At the ωB97M-V//ωB97X-D3(BJ) level, gaseous WH3⁺ (quintet, rearranged, cation of: tungsten trihydride) (remark: a ground state's spin is unsure) shows an electronic energy of the triplet relative to the quintet of 0.10 eV.

According to B2GP-PLYP-D3(BJ)//ωB97X-D3(BJ), gaseous RuOBr⁻ (quintet, anion of: bromooxoruthenium) has an electronic energy of the triplet relative to the quintet of 0.39 eV.

According to PBE0-D3(BJ)//ωB97X-D3(BJ), gaseous MoCl(NMe2) (name: chloro(dimethylamido)molybdenum) has an electronic energy of the triplet relative to the quintet of 0.82 eV.

At the r²SCAN-D4//ωB97X-D3(BJ) level, gaseous V(OMe) (name: methoxovanadium) (remark: the triplet is spin-contaminated, so the true gap may differ much) shows an electronic energy of the triplet relative to the quintet of 0.74 eV.

According to r²SCAN-D4//ωB97X-D3(BJ), gaseous NiOF⁺ (quintet, cation of: fluorooxonickel) (remark: the triplet is spin-contaminated, so the true gap may differ much; a ground state's spin is unsure) has an electronic energy of the triplet relative to the quintet of 0.38 eV.

At the PBE0-D3(BJ)//ωB97X-D3(BJ) level, gaseous VMe2⁻ (quintet, anion of: dimethylvanadium) (remark: the triplet is spin-contaminated, so the true gap may differ much) shows an electronic energy of the triplet relative to the quintet of 0.33 eV.

According to PBE0-D3(BJ)//ωB97X-D3(BJ), gaseous RuI3⁻ (quintet, anion of: ruthenium triiodide) has an electronic energy of the triplet relative to the quintet of 0.56 eV.

According to r²SCAN-D4//ωB97X-D3(BJ), gaseous ReH3 (name: rhenium trihydride) (remark: a ground state's spin is unsure) has an electronic energy of the triplet relative to the quintet of 0.21 eV.

At the ωB97M-V//ωB97X-D3(BJ) level, gaseous RuHF (name: fluorohydridoruthenium) (remark: a ground state's spin is unsure) shows an electronic energy of the triplet relative to the quintet of 0.13 eV.

According to B2GP-PLYP-D3(BJ)//ωB97X-D3(BJ), gaseous V(NMe2)2⁻ (quintet, anion of: bis(dimethylamido)vanadium) (remark: the triplet is spin-contaminated, so the true gap may differ much; a ground state's spin is unsure) has an electronic energy of the triplet relative to the quintet of 0.14 eV.

According to ωB97M-V//ωB97X-D3(BJ), gaseous CoCl2(SMe2)⁺ (quintet, cation of: dichloro(dimethyl sulfide)cobalt) (remark: the triplet is spin-contaminated, so the true gap may differ much; a ground state's spin is unsure) has an electronic energy of the triplet relative to the quintet of 0.14 eV.

According to ωB97M-V//ωB97X-D3(BJ), gaseous NbMe2⁻ (quintet, anion of: dimethylniobium) (remark: a ground state's spin is unsure) has an electronic energy of the triplet relative to the quintet of -0.01 eV.

According to ωB97M-V//ωB97X-D3(BJ), gaseous CoOI2⁻ (quintet, anion of: diiodooxocobalt) (remark: the triplet is spin-contaminated, so the true gap may differ much) has an electronic energy of the triplet relative to the quintet of 0.52 eV.

According to PBE0-D3(BJ)//ωB97X-D3(BJ), gaseous RuH2Cl⁺ (quintet, rearranged, cation of: chlorodihydridoruthenium) (remark: a ground state's spin is unsure) has an electronic energy of the triplet relative to the quintet of 0.21 eV.

According to B2GP-PLYP-D3(BJ)//ωB97X-D3(BJ), gaseous Mo(OH)2 (name: dihydroxomolybdenum) has an electronic energy of the triplet relative to the quintet of 0.37 eV.

At the PBE0-D3(BJ)//ωB97X-D3(BJ) level, gaseous Ru(OMe)2 (name: dimethoxoruthenium) shows an electronic energy of the triplet relative to the quintet of 0.47 eV.